Simulation summary

[r²SCAN] low-density amorphous InGaZnO₄ (5.53 g/cm³), Zn atom (neighbours O at 1.84, 1.95, 2.06 and 2.15 Å; nearest metal Zn at 2.70 Å), defect-free, quenched sample 3 (remark: not checked against measurements; a learned potential made the glass): initial-state ΔBE(Zn 1s) vs. the Zn mean in the defect-free film = 0.26 eV